Computed values

Crystal & Space group & System & Method & Result \\
\hline
Cu$_2$Si$_2$As$_3$P & #5 & - & DFT (r2SCAN) & average on-site force constant of Cu 114 N/m; average on-site force constant of Si 185 N/m; average on-site force constant of As 160 N/m; average on-site force constant of P 184 N/m \\
Cu$_2$SnSeS$_2$ & #36 & - & DFT (r2SCAN) & ΔH$_f$ -0.39 eV atom⁻¹ \\
EuMgH$_4$ & #36 & - & DFT (r2SCAN) & shortest Mg–H bond length 1.87 Å; shortest Eu–H bond length 2.36 Å \\
BaGeSi$_3$O$_9$ & #188 & holes & HSE06 with spin–orbit coupling & Seebeck coefficient (1e+18 cm⁻³ doping, 300 K) 693 uV/K; Seebeck coefficient (1e+19 cm⁻³ doping, 300 K) 495 uV/K; Seebeck coefficient (1e+20 cm⁻³ doping, 300 K) 296 uV/K; Seebeck coefficient (1e+21 cm⁻³ doping, 300 K) 106 uV/K \\